Calculated properties

Cu3TaTe4 (space group P-43m) by r²SCAN -> compression modulus 34 GPa
RuCoNb (space group Ama2), non-spin-polarized by r²SCAN -> volume per atom 13.9 Å³ per atom
Li4CoSbO6 (space group C2), (10-1) surface by r²SCAN (remark: on (10−1), O next to Sb, H to O) -> adsorption energy ΔE_ads of H2O dissociated into neighboring fragments, calculated with r2SCAN -1.23 eV
CoGdSi (space group P4/nmm) by r²SCAN -> RMS Fermi velocity v_F,rms 3.20 10⁵ m/s, plasma frequency along the a axis 3.21 eV, plasma frequency ω_p along b 3.21 eV, unscreened plasma frequency along c 1.92 eV
MnTa2 (space group I4/mmm), (103)-oriented surface, non-spin-polarized by r²SCAN -> work function 4.72 eV
ordered SnSe0.5S0.5 (space group Pmc21) by G0W0 from r²SCAN (with r²SCAN's spin-orbit coupling added) -> smallest direct bandgap in single-shot GW (G₀W₀) with spin–orbit effects 1.54 eV, calculated E_g,dir − E_g (G0W0+SOC) 0.45 eV
GaSbO4 (space group Cmmm), (010)-oriented surface by r²SCAN -> surface energy σ 0.64 J m-2
HgBeSi2As4 (space group I-4) by HSE06 -> calculated minimum direct band gap 1.86 eV, calculated fundamental gap including spin–orbit effects 1.55 eV, ρ_calc 5.51 g/cm³, signed distance to the hull of all other phases (positive above) 48 meV atom⁻¹
α-GeTe by r²SCAN+D4 -> E_form -0.04 eV/atom; vs observed: formation enthalpy = -7.8 kcal/mol (298 K)
CuPt-ordered Ga0.5Al0.5As (space group R3m) by G0W0 from r²SCAN -> calculated G0W0 band gap 1.98 eV
TiPb3O5 (space group P21) by G0W0 from r²SCAN (with r²SCAN's spin-orbit coupling added) -> smallest direct bandgap in single-shot GW (G₀W₀) with spin–orbit effects 3.99 eV, calculated E_g,dir − E_g (G0W0+SOC) 0.24 eV
Sb2Te2S (space group Pnma) by r²SCAN+rVV10 -> compression modulus 30 GPa